{"compound": "Zr2TaSe6", "space_group": "R-3", "method": "rVV10", "wavenumber of the lowest-lying optical phonon at the Brillouin zone centre (negative if imaginary) [cm-1]": 59.25}